bare W(110) versus amorphous Si3N4 with 4.3 NH2 and 4.3 NH per nm², initial uptake of Mo(CO)6 after the inhibitor N,N-dimethylaniline (100 Pa; a full layer wherever it stays), precursor at 10 Pa by transition-state theory on rev-vdW-DF2//r2SCAN+rVV10 (no better than guessing on published processes) (remark: this method missed its lab check on sticking probabilities; first steps on ideal surfaces, not a film's selectivity; one patch of a glass that a learned potential made; the slab has a lower form; this approach missed its lab check on selectivity; uptake on W(110) may be too low) → base-10 logarithm of the uptake rate on W(110) relative to Si<sub>3</sub>N<sub>4</sub> at 150 °C 4.9, base-10 logarithm of the uptake rate on W(110) relative to Si<sub>3</sub>N<sub>4</sub> at 250 °C 3.5, base-10 logarithm of the uptake rate on W(110) relative to Si<sub>3</sub>N<sub>4</sub> at 350 °C 2.6